Calculated properties

According to optB88-vdW//rev-vdW-DF2, the reaction SiCl* + H* → HCl* + Si* on Rh(100) (remark: the same calculation in rev-vdW-DF2 missed its lab check; the path's real top is probably higher; probably too high; only an estimate, as no saddle converged; a reactant or product has no intact minimum) has an E_act vs. separately adsorbed reactants of 1.79 eV.